Simulation summary

crystal & symmetry & case & theory & remark & result \\
\hline
cubic OsAl & No. 221 & point defect Si_Os, chemical-potential range limited by precipitation of the pure elements or by vacancies forming spontaneously, without other compounds as competing phases & RPBE on r2SCAN geometries & not checked against measurements & solution energy of Si under Os-rich conditions, relative to bulk Si 0.70 eV; solution energy of Si under Al-rich conditions, relative to bulk Si -0.02 eV \\
amorphous Ga-Zn-O with Ga:Zn = 1:2 & - & H atom (of a hydroxyl; nearest O at 0.974 and 2.00 Å; its O has Ga at 1.94 Å (which has 3 O), Ga at 1.99 Å (5 O)) at interstitial H (charge -1; as a hydroxyl; nearest metals Ga at 2.3 Å, Ga at 2.5 Å, Ga at 2.5 Å, Zn at 3.0 Å and Zn at 3.5 Å) & LAK on r2SCAN geometries & such values missed their lab check, which had only other elements; a learned potential made the glass; metals trap two of the electrons, and in HSE06 such forms are almost never as stable as charge +1 & C_Q (e²qQ/h) of ²H 0.264 MHz; electric field gradient asymmetry parameter 0.11 \\
clean Si(100)-p(2×2) (buckled dimers) + 13.5 F/nm² & - & one impact of a neutral 50 eV Ar atom, normally incident, aim offset 0.1 Å from the highest Si atom, line passing F (0.8 Å above the top) at 1.30 Å and F (0.6 Å above the top) at 1.50 Å, slab 0 K, depth origin at the host's highest atom, increasing downward, negative above & r2SCAN molecular dynamics & one trajectory, not a mean & slab kinetic energy at 44.6 fs 34.29 eV; slab kinetic energy at 66.6 fs 18.19 eV; slab kinetic energy at 87.7 fs 13.29 eV; slab kinetic energy at 108.7 fs 11.24 eV; slab kinetic energy at 151 fs 11.21 eV; slab kinetic energy at 401.1 fs 8.51 eV \\
aminated monoclinic HfO2(001) with 3.8 bridging NH2 and 3.8 bridging OH per nm² & - & band of the Hf-O stretch of O bonded to Hf and Mo (mixed with the skeletal bend at Mo bonded to Cl, N and four O; the lower in wavenumber of 2 such; one mode per cell) at the reacting site after the step N-H* + MoO2Cl2 → N-MoO2Cl* + HCl, cell area 1.1 nm² & GGA-PBEsol & such values missed their lab check in r2SCAN+rVV10; the product may have lower forms; less sure, as it couples to atoms that were held & harmonic vibrational frequency 389 cm^-1 \\
Zr at the (10-13)[1-210] symmetric tilt grain boundary in hcp Ru & - & one solute atom per 0.67 nm² & r²SCAN & only its sign was checked against measurements; the host has moments that may be an artifact & Δ(2γ_int) per solute atom in the Rice-Wang model, solute at its most stable site on either fracture surface (negative = embrittling) -0.66 eV; areal change in separation energy caused by the solute, for the most favorable site on either fracture surface -0.16 J m-2 \\
bilayer of GaSe-type GaInS2 (S-In-Ga-S from the bottom) on SnSe2 midway between AbC AbbA and AbC BccB stacking & - & bottom-up stacking notation, uppercase anions, strained into a commensurate 1×1 cell & HSE06-D3(BJ) on r2SCAN+rVV10 geometries & not checked against measurements & electrostatic potential difference (vacuum above minus vacuum below) 350.2 mV \\
homogeneous gas-phase protolytic reaction between W(CH3O)2Br3 and CH3OH producing W(CH3O)3Br2 and HBr & - & - & PW6B95-D3(BJ)//ωB97X-D3(BJ) & the same calculation in ωB97M-V missed its lab check on activation energies; the saddle lies below the separated products; strong spin-orbit coupling is left out & 298 K activation enthalpy for the doublet channel measured from the separated-reactant asymptote -3.4 kJ mol⁻¹ \\
bixbyite In2O3(111) with a bridging hydroxyl coverage of 3.4 OH/nm² & - & reaction O-SnCl3* + H2O → O-SnCl2(OH)* + HCl (co-reactant's ligand exchange; following O-H* + SnCl4 → O-SnCl3* + HCl; the grafted Sn is bonded to one O and one OH of the surface), 1.78 nm² surface cell & r2SCAN+rVV10 & this method missed its lab check on barriers; no saddle was found; the barrier may be largely the molecule's release from another site & E_a (relative to the adsorbed state) 1.65 eV \\
amorphous In-Ga-Zn oxide (In:Ga:Zn = 2:1:2) & - & O atom (neighbours Zn at 1.97 Å (which has 4 O), In at 2.05 Å (4 O), In at 2.17 Å (6 O), Zn at 2.44 Å (5 O); 2.22 Å from the defect) at an O vacancy (charge +2; the missing O was bonded to 2 In, 1 Ga and 1 Zn; nearest metals Zn at 2.0 Å, Ga at 2.5 Å, In at 2.6 Å, In at 2.7 Å and Ga at 2.8 Å), 1 eV broadening, energy scale calibrated to ZnO's measured peak & r2SCAN with a full core hole & such values missed their lab check; a learned potential made the glass & O K-edge XANES onset energy at σ = 0.25 Mb 531.10 eV; centroid energy of the O K-edge absorption spectrum between 528 and 548 eV 538.04 eV; X-ray absorption peak energy E_p (O K edge, 1st of 3 peaks) 533.4 eV; O K-edge absorption peak energy (2nd of 3 peaks) 535.2 eV; energy position of peak 3 of 3 in the O K-edge absorption spectrum 541.4 eV \\
CuAu & P4/mmm & cleavage on the (001) plane, L10 structure, cut between atomic planes 1.79 Å apart, with Cu outermost on one side and Au on the other & r²SCAN & - & decohesion energy without relaxation at a separation of 0.15 Å beyond the equilibrium interplanar spacing 0.078 J m-2; decohesion energy without relaxation at a separation of 0.3 Å beyond the equilibrium interplanar spacing 0.268 J m-2; decohesion energy without relaxation at a separation of 0.45 Å beyond the equilibrium interplanar spacing 0.519 J m-2; decohesion energy without relaxation at a separation of 0.6 Å beyond the equilibrium interplanar spacing 0.801 J m-2; decohesion energy without relaxation at a separation of 0.8 Å beyond the equilibrium interplanar spacing 1.168 J m-2; decohesion energy without relaxation at a separation of 1.05 Å beyond the equilibrium interplanar spacing 1.571 J m-2 \\
bare, unpassivated (10-10) GaN & - & surface Ga atom (bonded to 3 N, and to I of the adsorbate; 0.1 Å below the adsorbate-free surface's top heavy atom) beside reacted SiH2I2 (split into H2ISi (on Ga and N) and I (on Ga)), at a coverage of 1.01/nm² & r2SCAN ΔSCF on r2SCAN+rVV10 geometries & its lab check passed, but had no case like this; other products may be lower & Ga 2p3/2 binding energy shift relative to the substrate peak 0.27 eV; ΔBE_initial(Ga 2p3/2) vs. substrate peak 0.34 eV; Ga 2p3/2 XPS shift due to final-state effects, measured from the substrate's own peak -0.07 eV \\
beta-gallia & No. 12 & In_Ga–Hf_Ga pair, charge +1, on the Ga site with 6 O at 1.94 to 2.07 Å, atom: Hf with 6 O at 2.01 to 2.15 Å, part of the defect & HSE06 ΔSCF on r2SCAN geometries & such values missed their lab check, which had only other elements; the frozen core may make Hf's shifts 10 to 20% too large & Hf 4f XPS chemical shift vs. Hf on the Ga site (q = +1) 0.00 eV \\